Calculated properties

rVV10 gives a freestanding sheet of VZr3Te8 [R-3m, no. 166] (2 layers) a magnetic moment of 0.13 μB per atom.

r2SCAN predicts that Fe7Zr6 [R-3m, no. 166] has a magnetic moment of 0.84 μB per atom.